Simulation summary

Formula	Case	Method	Remark	Infrared intensity (per cell, summed over both in-plane directions) [km/mol]
α-cristobalite SiO2(101) surface with 4.9 single silanol groups per nm²	band of the bend of OH bonded to Hf and Si (one mode per cell) at the reacting site after the step O-H* + HfCp(NMe2)3 → O-Hf(NMe2)3* + CpH, cell area 1.6 nm²	PBEsol	not checked against measurements; the product may have lower forms; rough, from few k-points	170